spinel cadmium indate (space group Fd-3m, #227) by HSE06 -> enthalpy of formation -1.50 eV atom⁻¹
Ag2BaS4Sn (space group I222, #23) by HSE06 with spin-orbit coupling where it matters, at 300 K -> HSE06 electron DOS mass 0.32 m₀
ZnIn2O4 (space group P4122) by r2SCAN -> calculated energy band gap 1.21 eV
Be2Ni (space group Fddd, #70) by r2SCAN -> spin polarization of the current (negative for minority spin) 0.00 %, lowest intraband plasma frequency over all polarization directions 3.51 eV, maximum plasma frequency over all directions 5.73 eV, ρ0λ 12.6 10⁻¹⁶ Ω m², ρ0λ along the optimal transport axis 9.7 10⁻¹⁶ Ω m², ρλ along the worst axis 22.3 10⁻¹⁶ Ω m²
CoFeS4 (space group P21/c) by r2SCAN -> magnetic moment 0.17 Bohr magnetons per atom
GaHo3O6 (space group Cmc21, #36) by r²SCANh (remark: 4f moments left out) -> magnetic moment 0.00 Bohr magnetons per atom
Sb2VZr5 (space group I4/mcm, #140) by r2SCAN -> elastic shear modulus 52 GPa, Young's modulus 135 GPa
cerium(IV) molybdate (space group P-3m1, #164) by r²SCAN+D4 -> enthalpy of formation -2.52 eV atom⁻¹
HfO4Sr2 (space group P42/ncm, #138) by r2SCAN -> LTC in the direction of easiest heat flow at room temperature from the phonon Boltzmann equation at the r2SCAN level 2.75 W/m-K
BeN4Si2Zn (space group Pc, #7), (230) surface by r2SCAN (remark: may be polar) -> surface energy 2.51 J/m^2
AuIn3O6 (space group P-1, #2) by HSE06 -> calculated energy band gap 2.63 eV
AuCdLa (space group P-62m, #189) by r2SCAN -> enthalpy of formation -0.74 eV atom⁻¹
BeTe4Zn3 (space group P-43m, #215) by TASK -> calculated Eg^dir − Eg (TASK) 0.06 eV
chalcopyrite silver aluminum selenide by r²SCAN+rVV10 -> enthalpy of formation -0.71 eV atom⁻¹
BiZn2VO6 (space group Pnma) by DD-RSH-CAM with spin-orbit coupling -> calculated DD-RSH-CAM minimum direct gap minus fundamental gap 0.00 eV
Ag2AlBSe4 (space group I-4, #82) by strained cells' levels (r²SCAN, without spin-orbit coupling) -> deformation potential constant E1 for electrons 6.2 eV
M'-lutetium tantalate, temperature: 300 by r²SCAN+U -> c-axis lattice thermal conductivity at room temperature from the Boltzmann transport equation with r2SCAN+U 5.80 W/m-K
rutile germanium dioxide (space group P42/mnm, #136) by r2SCAN -> calculated Kane energy EP of the lowest direct interband transition 0.00 eV
NZn3Zr3 (space group Fd-3m, #227), (100) surface by r2SCAN -> surface energy 1.96 J/m^2
Si3Y5 (space group P63/mcm, #193) by r²SCAN, from the Fermi surface -> ⟨ωp⟩ 1.65 eV
MgNiO4Si (space group Pnma, #62) by r²SCAN+U -> elastic shear modulus 85 GPa, Young's modulus 214 GPa
Cu3I2S (space group Imm2, #44) by the bands' velocities (r²SCAN, with PBEsol's spin-orbit correction) -> r2SCAN plasma energy including any spin-orbit correction 2.46 eV
CuPd6Zr (space group P4/mmm, #123), (201) surface by r2SCAN -> work function 4.68 eV
AsBBaO5 (space group P3121, #152) by HSE06 -> calculated energy band gap 5.82 eV
MoW3 (space group Fm-3m, #225) by r2SCAN -> crystallographic density Dx 16.97 g/cc, ΔE vs. competing phases 2 meV per atom, E_coh per atom 7.39 eV atom⁻¹, DOS at the Fermi level 0.45 per eV per atom
AgMgInTe3 (space group Cm), temperature: 300, mass of: Ag, mass: 63.5 by Boltzmann equation in r²SCAN+rVV10, with Ag's mass set to 63.5 -> off-diagonal share of the phonon thermal conductivity at room temperature from r2SCAN Boltzmann transport with one atomic species assigned a different mass 2.73 %, four-phonon contribution to the total scattering rate of heat-carrying phonons at room temperature with one element's mass modified (BTE, r2SCAN) 32.4 %, phonon mean free path at 50% cumulative lattice thermal conductivity at room temperature (BTE, r2SCAN, one element's mass changed) 46.4 nm, a-axis lattice thermal conductivity κ_lat at room temperature with mass substitution on one element (r2SCAN, phonon BTE) 1.97 W/m-K, κl,b (300 K, BTE, r2SCAN, mass substitution on one element) 2.44 W/m-K, c-axis lattice thermal conductivity at room temperature from the Boltzmann transport equation in r2SCAN with the atomic mass of one element altered 1.99 W/m-K
F6In2Mn (space group P-1, #2) by r²SCAN+U -> volume per atom 13.8 A^3/atom
Ho2Mg3Ni2 (space group Cmmm, #65) by r2SCAN -> volume per atom 21.1 A^3/atom
CrPt5 (space group Cmmm, #65) by r²SCAN+rVV10 -> highest magnetic moment on any atom 2.95 μB, magnetization 0.00 T, magnitude of the spin polarisation of the Fermi-level density of states 0.00 %, energy advantage of parallel spin alignment over the best alternative arrangement -24 meV per magnetic atom
Tl2SnSb2S6 (space group P-3) by r²SCAN+rVV10 -> crystallographic density Dx 5.42 g/cc, ΔE vs. competing phases 19 meV per atom, E_coh per atom 3.33 eV atom⁻¹
zinc-blende gallium bismuthide by G₀W₀@HSE06 with spin-orbit coupling -> signed inversion gap at the G0W0 level (negative when bands are inverted) -1.86 eV, G0W0 class margin 1.86 eV
AgGa2Li2 (space group R-3m, #166) by r2SCAN -> magnetic moment 0.00 Bohr magnetons per atom